Calculated properties

Calculations on the gas-phase conversion of VCl₄ to V(SiH₃)Cl₃ via silylation by SiH₄ with release of HCl with ωB97X-D3(BJ) yield a V–Cl bond distance (reacting bond, first reactant) of 2.12 angstrom, a first-reactant Mayer bond order for the V–Cl bond that undergoes reaction of 1.20, a Hirshfeld charge of V in the first reactant of 0.34 e, a length of the reacting H–Si bond in the second reactant of 1.48 angstrom and a second-reactant Mayer bond order for the H–Si bond that undergoes reaction of 0.96.